When interstitial O near the interface of amorphous Al2O3 on amorphous InGa3Zn2O8 (0.2 Å into the amorphous Al2O3 from interface 1, bonded to 1 Ga + 1 O at charge +1, bonded to 2 Ga + 1 Zn at charge -2) is calculated with r2SCAN meta-GGA (remark: one site in one model; its depth differs with its charge; the same calculation in HSE06 missed its lab check), the thermodynamic charge-state transition energy (0/-2) measured from the valence band top of amorphous InGa3Zn2O8 is 1.21 eV.
When N on O's site near the interface of amorphous HfO2 on amorphous InGa3Zn2O8 (1.5 Å into the amorphous InGa3Zn2O8 from interface 1, at a site bonded to 2 Ga + 1 Hf) is calculated with HSE06 hybrid DFT (remark: one site in one model; one charge is only metastable; the glass itself may hold the carrier; includes a wider rearrangement of the stack; not converged with the cell's size; this method missed its lab check), the thermodynamic charge-state transition energy (+1/0) measured from the valence band top of amorphous InGa3Zn2O8 is 3.43 eV, the E_C − E_t (+1/0, a-InGa3Zn2O8) is -0.57 eV, the thermodynamic charge-state transition energy (+1/0) measured from the valence band top of amorphous HfO2 is 2.92 eV and the E_C − E_t (+1/0, a-HfO2) is 2.64 eV.